Simulation summary

When RbBiSTe (space group R3m) is calculated with DFT-r2SCAN, the G$_{VRH}$ is 18.28 GPa, the VRH Young's modulus is 46.31 GPa, the elastic modulus C$_{11}$ is 60.59 GPa, the elastic modulus C$_{12}$ is 19.23 GPa and the elastic modulus C$_{13}$ is 21.30 GPa.

When ScHTeSe (space group Cmc2$_{1}$) is calculated with AK13, the m$_{e}$* is 0.87 m0.